First-principles data

PET-OMat-S (machine-learned potential) gives PtCoCa2N (P4/mmm) a bulk modulus of 89 GPa.
SevenNet-0 (machine-learned potential) gives MnPt2Ni2 (C2/m) (remark: not the ground state) a bulk modulus of 146 GPa.
SevenNet-l3i5 (machine-learned potential) predicts that MgSi2O5 (Cmcm) has a bulk modulus of 158 GPa.
PBEsol gives PdAu2Cr (P4/mmm) a bulk modulus of 171 GPa.
PBEsol predicts that InAuTi (F-43m) has a bulk modulus of 119 GPa.
MACE-MPA-0 (machine-learned potential) predicts that BaTl2S2Se2 (Cccm) has a bulk modulus of 26 GPa.
MACE-MPA-0 (machine-learned potential) gives Ir2LiGe2 (I4/mmm) a bulk modulus of 105 GPa.
EAM (force field) gives TaNiCo4 (F-43m) a bulk modulus of 178 GPa.
MACE-MPA-0 (machine-learned potential) predicts that NbTiHf2N4 (P2/m) has a bulk modulus of 270 GPa.
PET-MAD-S 1.6 (machine-learned potential) predicts that ZnBaAsH (P4/nmm) has a bulk modulus of 42 GPa.
SevenNet-0 (machine-learned potential) predicts that AgLi2PSe2S2 (Fmm2) has a bulk modulus of 27 GPa.
PBEsol gives CsMgInBr2Cl4 (C2) a bulk modulus of 16 GPa.
PET-MAD-S 1.6 (machine-learned potential) gives Ga3InSc4Sr4 (I4mm) a bulk modulus of 45 GPa.
PET-OMAD-S (machine-learned potential) predicts that ordered Ta0.2Nb0.8 (I4/mmm) has a bulk modulus of 153 GPa.
PBEsol gives Na2MoO2Te2 (C2/c) a bulk modulus of 14 GPa.
PBEsol predicts that antiperovskite InTi3N has a bulk modulus of 167 GPa.
MACE-MPA-0 (machine-learned potential) predicts that VMn2O4 (C2/m) (remark: not the ground state) has a bulk modulus of 148 GPa.
MACE-MPA-0 (machine-learned potential) predicts that FeCr2SnO6 (R3) has a bulk modulus of 179 GPa.
HSE03 predicts that Sn2AgTe3 (Immm) has a bulk modulus of 49 GPa.
MACE-MPA-0 (machine-learned potential) predicts that Sc4Ba3O9 (R-3) has a bulk modulus of 120 GPa.
PET-OMAD-S (machine-learned potential) predicts that SrPbBr4 (P4/mmm) has a bulk modulus of 33 GPa.
MACE-MPA-0 (machine-learned potential) gives Al4Mg (I4/m) a bulk modulus of 72 GPa.
PBEsol gives NiRhRuTa (Pmmm) a bulk modulus of 280 GPa.
PBEsol predicts that Mg4Sb2O (I4/mmm) has a bulk modulus of 67 GPa.